Calculated properties

crystal  symmetry  system  method  remark  result
Zr7As4 (zirconium arsenide)  C2/m, monoclinic  r²SCAN geometry, b < c < a setting  HSE06 + Boltzmann transport with a constant mean free path  the same calculation in r2SCAN missed its lab check; a component's sign depends on the scattering that is assumed; so anisotropic that a polycrystal's value can lie far from the mean  directionally averaged low-field Hall coefficient R_0 at T = 295 K 3.31 ×10⁻¹⁰ m³/C
intermetallic BaPdSn3  I4mm, tetragonal  at the r2SCAN equilibrium geometry  r2SCAN + spin-orbit coupling + Boltzmann transport with a constant relaxation time  the same calculation in r2SCAN missed its lab check on Hall coefficients for a constant mean free path; a component's sign depends on the scattering that is assumed  295 K ordinary Hall coeff. (low field, B along a, − for electrons, + for holes) 3.02 ×10⁻¹⁰ m³/C; ordinary weak-field Hall coefficient at 295 K with the field along the c axis (negative for electron-like carriers) 5.27 ×10⁻¹⁰ m³/C; directionally averaged low-field Hall coefficient R_0 at T = 295 K 3.77 ×10⁻¹⁰ m³/C
BaRh2Ge2 (barium rhodium germanide)  I4/mmm, tetragonal  at the r2SCAN equilibrium geometry  HSE06 + Boltzmann transport with a constant relaxation time  the same calculation in r2SCAN missed its lab check on Hall coefficients for a constant mean free path; the mean Hall coefficient's sign depends on the scattering that is assumed  295 K ordinary Hall coeff. (low field, B along a, − for electrons, + for holes) 11.7 ×10⁻¹⁰ m³/C; ordinary weak-field Hall coefficient at 295 K with the field along the c axis (negative for electron-like carriers) -6.33 ×10⁻¹⁰ m³/C; directionally averaged low-field Hall coefficient R_0 at T = 295 K 5.70 ×10⁻¹⁰ m³/C
LaNi2B2C  I4/mmm  r2SCAN structure  r2SCAN + spin-orbit coupling + Boltzmann transport with a constant relaxation time  the same calculation in r2SCAN missed its lab check on Hall coefficients for a constant mean free path; a component's sign depends on the scattering that is assumed  295 K ordinary Hall coeff. (low field, B along a, − for electrons, + for holes) -0.947 ×10⁻¹⁰ m³/C; ordinary weak-field Hall coefficient at 295 K with the field along the c axis (negative for electron-like carriers) -0.269 ×10⁻¹⁰ m³/C; directionally averaged low-field Hall coefficient R_0 at T = 295 K -0.721 ×10⁻¹⁰ m³/C
Lu3TlC (lutetium thallium carbide)  Pm-3m, cubic  at the r2SCAN equilibrium geometry  r2SCAN + spin-orbit coupling + Boltzmann transport with a constant relaxation time  the same calculation in r2SCAN missed its lab check on Hall coefficients for a constant mean free path; its Fermi surface is small, so slight doping could change this greatly  weak-field ordinary Hall coefficient at 295 K -153 ×10⁻¹⁰ m³/C
intermetallic LuTl3  Pm-3m, cubic  at the r2SCAN equilibrium geometry  r2SCAN + spin-orbit coupling + Boltzmann transport with a constant mean free path  the same calculation in r2SCAN missed its lab check  weak-field ordinary Hall coefficient at 295 K -0.121 ×10⁻¹⁰ m³/C
intermetallic Ca2MgPt2  Immm, orthorhombic  relaxed using the r2SCAN functional, a the shortest axis and c the longest  HSE06 + Boltzmann transport with a constant relaxation time  the same calculation in r2SCAN missed its lab check on Hall coefficients for a constant mean free path; a component's sign depends on the scattering that is assumed  295 K ordinary Hall coeff. (low field, B along a, − for electrons, + for holes) -0.998 ×10⁻¹⁰ m³/C; ordinary Hall coefficient R_0 at 295 K in a weak field parallel to b (negative for electron-like carriers) -1.56 ×10⁻¹⁰ m³/C; ordinary weak-field Hall coefficient at 295 K with the field along the c axis (negative for electron-like carriers) -0.523 ×10⁻¹⁰ m³/C; directionally averaged low-field Hall coefficient R_0 at T = 295 K -1.03 ×10⁻¹⁰ m³/C
α-WB  I41/amd  r2SCAN structure  r2SCAN + Boltzmann transport with a constant relaxation time  this method missed its lab check on Hall coefficients for a constant mean free path  295 K ordinary Hall coeff. (low field, B along a, − for electrons, + for holes) -1.20 ×10⁻¹⁰ m³/C; ordinary weak-field Hall coefficient at 295 K with the field along the c axis (negative for electron-like carriers) -0.457 ×10⁻¹⁰ m³/C; directionally averaged low-field Hall coefficient R_0 at T = 295 K -0.951 ×10⁻¹⁰ m³/C
intermetallic LiGa  Fd-3m, cubic  at the r2SCAN equilibrium geometry  r2SCAN + spin-orbit coupling + Boltzmann transport with a constant relaxation time  the same calculation in r2SCAN missed its lab check on Hall coefficients for a constant mean free path; may not be converged  weak-field ordinary Hall coefficient at 295 K 101 ×10⁻¹⁰ m³/C
ordered Mg0.75Cd0.25  P6_3/mmc, hexagonal  at the r2SCAN equilibrium geometry  r2SCAN + spin-orbit coupling + Boltzmann transport with a constant relaxation time  the same calculation in r2SCAN missed its lab check on Hall coefficients for a constant mean free path  295 K ordinary Hall coeff. (low field, B along a, − for electrons, + for holes) 1.93 ×10⁻¹⁰ m³/C; ordinary weak-field Hall coefficient at 295 K with the field along the c axis (negative for electron-like carriers) 1.16 ×10⁻¹⁰ m³/C; directionally averaged low-field Hall coefficient R_0 at T = 295 K 1.67 ×10⁻¹⁰ m³/C
β-NbPt3  -  relaxed using the r2SCAN functional, a the shortest axis and c the longest  HSE06 + Boltzmann transport with a constant relaxation time  the same calculation in r2SCAN missed its lab check on Hall coefficients for a constant mean free path; the mean Hall coefficient's sign depends on the scattering that is assumed; so anisotropic that a polycrystal's value can lie far from the mean  directionally averaged low-field Hall coefficient R_0 at T = 295 K 1.60 ×10⁻¹⁰ m³/C
tetragonal Nb5Ge3  -  at the r2SCAN equilibrium geometry  r2SCAN + spin-orbit coupling + Boltzmann transport with a constant relaxation time  the same calculation in r2SCAN missed its lab check on Hall coefficients for a constant mean free path  295 K ordinary Hall coeff. (low field, B along a, − for electrons, + for holes) -13.6 ×10⁻¹⁰ m³/C; ordinary weak-field Hall coefficient at 295 K with the field along the c axis (negative for electron-like carriers) -4.06 ×10⁻¹⁰ m³/C; directionally averaged low-field Hall coefficient R_0 at T = 295 K -10.4 ×10⁻¹⁰ m³/C
BaMg2Si2 (barium magnesium silicide)  I4/mmm, tetragonal  at the r2SCAN equilibrium geometry  PBEsol + Boltzmann transport with a constant relaxation time  the same calculation in r2SCAN missed its lab check on Hall coefficients for a constant mean free path  295 K ordinary Hall coeff. (low field, B along a, − for electrons, + for holes) 7.81 ×10⁻¹⁰ m³/C; ordinary weak-field Hall coefficient at 295 K with the field along the c axis (negative for electron-like carriers) 1.60 ×10⁻¹⁰ m³/C; directionally averaged low-field Hall coefficient R_0 at T = 295 K 5.74 ×10⁻¹⁰ m³/C
Ni5Al3  Cmmm  r2SCAN structure, axes c < a < b  LAK + Boltzmann transport with a constant relaxation time  the same calculation in r2SCAN missed its lab check on Hall coefficients for a constant mean free path  295 K ordinary Hall coeff. (low field, B along a, − for electrons, + for holes) -0.415 ×10⁻¹⁰ m³/C; ordinary Hall coefficient R_0 at 295 K in a weak field parallel to b (negative for electron-like carriers) -2.62 ×10⁻¹⁰ m³/C; ordinary weak-field Hall coefficient at 295 K with the field along the c axis (negative for electron-like carriers) -0.318 ×10⁻¹⁰ m³/C; directionally averaged low-field Hall coefficient R_0 at T = 295 K -1.12 ×10⁻¹⁰ m³/C
potassium metal  Im-3m, cubic  at the r2SCAN equilibrium geometry  HSE06 + Boltzmann transport with a constant relaxation time  the same calculation in r2SCAN missed its lab check on Hall coefficients for a constant mean free path  weak-field ordinary Hall coefficient at 295 K -4.78 ×10⁻¹⁰ m³/C
La3Ga4Cl (lanthanum gallium chloride)  I4/mcm, tetragonal  at the r2SCAN equilibrium geometry  r2SCAN + spin-orbit coupling + Boltzmann transport with a constant mean free path  the same calculation in r2SCAN missed its lab check; the mean Hall coefficient's sign depends on the scattering that is assumed  295 K ordinary Hall coeff. (low field, B along a, − for electrons, + for holes) -7.09 ×10⁻¹⁰ m³/C; ordinary weak-field Hall coefficient at 295 K with the field along the c axis (negative for electron-like carriers) 6.08 ×10⁻¹⁰ m³/C; directionally averaged low-field Hall coefficient R_0 at T = 295 K -2.70 ×10⁻¹⁰ m³/C
CaIrSi3 (calcium iridium silicide)  I4mm, tetragonal  at the r2SCAN equilibrium geometry  LAK + Boltzmann transport with a constant mean free path  the same calculation in r2SCAN missed its lab check  295 K ordinary Hall coeff. (low field, B along a, − for electrons, + for holes) 3.23 ×10⁻¹⁰ m³/C; ordinary weak-field Hall coefficient at 295 K with the field along the c axis (negative for electron-like carriers) -0.601 ×10⁻¹⁰ m³/C; directionally averaged low-field Hall coefficient R_0 at T = 295 K 1.95 ×10⁻¹⁰ m³/C
Ti2InN MAX phase  -  -  r2SCAN + Boltzmann transport with electron-phonon scattering  this method missed its lab check on Hall coefficients for a constant mean free path  295 K ordinary Hall coeff. (low field, B along a, − for electrons, + for holes) -11.2 ×10⁻¹⁰ m³/C; ordinary weak-field Hall coefficient at 295 K with the field along the c axis (negative for electron-like carriers) -9.62 ×10⁻¹⁰ m³/C; directionally averaged low-field Hall coefficient R_0 at T = 295 K -10.7 ×10⁻¹⁰ m³/C; Hall mobility μ_H limited by electron-phonon scattering (T = 295 K, from orientationally averaged quantities) 32 cm² V⁻¹ s⁻¹
intermetallic SrZn5  Pnma, orthorhombic  r²SCAN geometry, b < c < a setting  LAK + Boltzmann transport with a constant mean free path  the same calculation in r2SCAN missed its lab check; a component's sign depends on the scattering that is assumed  295 K ordinary Hall coeff. (low field, B along a, − for electrons, + for holes) 3.71 ×10⁻¹⁰ m³/C; ordinary Hall coefficient R_0 at 295 K in a weak field parallel to b (negative for electron-like carriers) 3.82 ×10⁻¹⁰ m³/C; ordinary weak-field Hall coefficient at 295 K with the field along the c axis (negative for electron-like carriers) 4.61 ×10⁻¹⁰ m³/C; directionally averaged low-field Hall coefficient R_0 at T = 295 K 4.04 ×10⁻¹⁰ m³/C
LiRuSn4  I4/mcm  r2SCAN structure  HSE06 + Boltzmann transport with a constant relaxation time  the same calculation in r2SCAN missed its lab check on Hall coefficients for a constant mean free path; so anisotropic that a polycrystal's value can lie far from the mean  295 K ordinary Hall coeff. (low field, B along a, − for electrons, + for holes) 4.94 ×10⁻¹⁰ m³/C; ordinary weak-field Hall coefficient at 295 K with the field along the c axis (negative for electron-like carriers) 14.4 ×10⁻¹⁰ m³/C; directionally averaged low-field Hall coefficient R_0 at T = 295 K 8.08 ×10⁻¹⁰ m³/C
A15 Nb3In  -  at the r2SCAN equilibrium geometry  HSE06 + Boltzmann transport with a constant mean free path  the same calculation in r2SCAN missed its lab check; the lattice has imaginary phonons at 295 K in one or more functionals; the mean Hall coefficient's sign depends on the scattering that is assumed  weak-field ordinary Hall coefficient at 295 K -0.117 ×10⁻¹⁰ m³/C
Zr7P4 (zirconium phosphide)  C2/m, monoclinic  r²SCAN geometry, b < c < a setting  r2SCAN + spin-orbit coupling + Boltzmann transport with a constant mean free path  the same calculation in r2SCAN missed its lab check; the mean Hall coefficient's sign depends on the scattering that is assumed; so anisotropic that a polycrystal's value can lie far from the mean  directionally averaged low-field Hall coefficient R_0 at T = 295 K -0.593 ×10⁻¹⁰ m³/C
intermetallic LaRhZn  Pnma, orthorhombic  structure optimized with r2SCAN, axes chosen so that c > a > b  r2SCAN + Boltzmann transport with a constant relaxation time  this method missed its lab check on Hall coefficients for a constant mean free path; a component's sign depends on the scattering that is assumed; so anisotropic that a polycrystal's value can lie far from the mean  295 K ordinary Hall coeff. (low field, B along a, − for electrons, + for holes) -7.15 ×10⁻¹⁰ m³/C; ordinary Hall coefficient R_0 at 295 K in a weak field parallel to b (negative for electron-like carriers) -3.49 ×10⁻¹⁰ m³/C; ordinary weak-field Hall coefficient at 295 K with the field along the c axis (negative for electron-like carriers) 0.247 ×10⁻¹⁰ m³/C; directionally averaged low-field Hall coefficient R_0 at T = 295 K -3.47 ×10⁻¹⁰ m³/C
intermetallic Sr3Ir4Sn4  I-43m, cubic  at the r2SCAN equilibrium geometry  LAK + Boltzmann transport with a constant mean free path  the same calculation in r2SCAN missed its lab check; the mean Hall coefficient's sign depends on the scattering that is assumed  weak-field ordinary Hall coefficient at 295 K 1.69 ×10⁻¹⁰ m³/C
intermetallic Ca2Cu2Ga  Immm, orthorhombic  relaxed using the r2SCAN functional, a the shortest axis and c the longest  r2SCAN + spin-orbit coupling + Boltzmann transport with a constant mean free path  the same calculation in r2SCAN missed its lab check; the mean Hall coefficient's sign depends on the scattering that is assumed; so anisotropic that a polycrystal's value can lie far from the mean  295 K ordinary Hall coeff. (low field, B along a, − for electrons, + for holes) -2.84 ×10⁻¹⁰ m³/C; ordinary Hall coefficient R_0 at 295 K in a weak field parallel to b (negative for electron-like carriers) 2.98 ×10⁻¹⁰ m³/C; ordinary weak-field Hall coefficient at 295 K with the field along the c axis (negative for electron-like carriers) 3.44 ×10⁻¹⁰ m³/C; directionally averaged low-field Hall coefficient R_0 at T = 295 K 1.19 ×10⁻¹⁰ m³/C
intermetallic CaPtIn  Pnma, orthorhombic  structure optimized with r2SCAN, axes chosen so that c > a > b  HSE06 + Boltzmann transport with a constant mean free path  the same calculation in r2SCAN missed its lab check; so anisotropic that a polycrystal's value can lie far from the mean  295 K ordinary Hall coeff. (low field, B along a, − for electrons, + for holes) 3.32 ×10⁻¹⁰ m³/C; ordinary Hall coefficient R_0 at 295 K in a weak field parallel to b (negative for electron-like carriers) -2.20 ×10⁻¹⁰ m³/C; ordinary weak-field Hall coefficient at 295 K with the field along the c axis (negative for electron-like carriers) 2.54 ×10⁻¹⁰ m³/C; directionally averaged low-field Hall coefficient R_0 at T = 295 K 1.22 ×10⁻¹⁰ m³/C
Td-niobium iridium tetratelluride  -  relaxed using the r2SCAN functional, a the shortest axis and c the longest  LAK + Boltzmann transport with a constant relaxation time  the same calculation in r2SCAN missed its lab check on Hall coefficients for a constant mean free path; without dispersion, so weakly bound layers or chains may lie too far apart; its Fermi surface is small, so slight doping could change this greatly; so anisotropic that a polycrystal's value can lie far from the mean  295 K ordinary Hall coeff. (low field, B along a, − for electrons, + for holes) 421 ×10⁻¹⁰ m³/C; ordinary Hall coefficient R_0 at 295 K in a weak field parallel to b (negative for electron-like carriers) 124 ×10⁻¹⁰ m³/C; ordinary weak-field Hall coefficient at 295 K with the field along the c axis (negative for electron-like carriers) -181 ×10⁻¹⁰ m³/C; directionally averaged low-field Hall coefficient R_0 at T = 295 K 121 ×10⁻¹⁰ m³/C
Ag2BiO3 (silver bismuth oxide)  Pnna, orthorhombic  relaxed using the r2SCAN functional, a the shortest axis and c the longest  LAK + Boltzmann transport with a constant mean free path  the same calculation in r2SCAN missed its lab check; its Fermi surface is small, so slight doping could change this greatly; so anisotropic that a polycrystal's value can lie far from the mean  295 K ordinary Hall coeff. (low field, B along a, − for electrons, + for holes) -480 ×10⁻¹⁰ m³/C; ordinary Hall coefficient R_0 at 295 K in a weak field parallel to b (negative for electron-like carriers) -275 ×10⁻¹⁰ m³/C; ordinary weak-field Hall coefficient at 295 K with the field along the c axis (negative for electron-like carriers) 283 ×10⁻¹⁰ m³/C; directionally averaged low-field Hall coefficient R_0 at T = 295 K -157 ×10⁻¹⁰ m³/C
hexagonal cuprous phosphide  -  at the r2SCAN equilibrium geometry  LAK + Boltzmann transport with a constant mean free path  the same calculation in r2SCAN missed its lab check; a component's sign depends on the scattering that is assumed  295 K ordinary Hall coeff. (low field, B along a, − for electrons, + for holes) 30.9 ×10⁻¹⁰ m³/C; ordinary weak-field Hall coefficient at 295 K with the field along the c axis (negative for electron-like carriers) 117 ×10⁻¹⁰ m³/C; directionally averaged low-field Hall coefficient R_0 at T = 295 K 59.7 ×10⁻¹⁰ m³/C
intermetallic Li2Pt  P6/mmm, hexagonal  at the r2SCAN equilibrium geometry  r2SCAN + Boltzmann transport with a constant mean free path  this method missed its lab check; the lattice has imaginary phonons at 295 K in one or more functionals; a component's sign depends on the scattering that is assumed; so anisotropic that a polycrystal's value can lie far from the mean  295 K ordinary Hall coeff. (low field, B along a, − for electrons, + for holes) -1.95 ×10⁻¹⁰ m³/C; ordinary weak-field Hall coefficient at 295 K with the field along the c axis (negative for electron-like carriers) -4.49 ×10⁻¹⁰ m³/C; directionally averaged low-field Hall coefficient R_0 at T = 295 K -2.79 ×10⁻¹⁰ m³/C
TiSnSb (titanium tin antimonide)  Fddd, orthorhombic  relaxed using the r2SCAN functional, a the shortest axis and c the longest  r2SCAN + Boltzmann transport with a constant mean free path  this method missed its lab check; the mean Hall coefficient's sign depends on the scattering that is assumed; the bands' parts of the mean Hall coefficient nearly cancel, so unequal scattering could change even its sign  295 K ordinary Hall coeff. (low field, B along a, − for electrons, + for holes) 5.24 ×10⁻¹⁰ m³/C; ordinary Hall coefficient R_0 at 295 K in a weak field parallel to b (negative for electron-like carriers) -1.68 ×10⁻¹⁰ m³/C; ordinary weak-field Hall coefficient at 295 K with the field along the c axis (negative for electron-like carriers) 2.47 ×10⁻¹⁰ m³/C; directionally averaged low-field Hall coefficient R_0 at T = 295 K 2.01 ×10⁻¹⁰ m³/C
W2NiP3 (tungsten nickel phosphide)  C2/m, monoclinic  r²SCAN geometry, b < c < a setting  HSE06 + Boltzmann transport with a constant relaxation time  the same calculation in r2SCAN missed its lab check on Hall coefficients for a constant mean free path  directionally averaged low-field Hall coefficient R_0 at T = 295 K 3.61 ×10⁻¹⁰ m³/C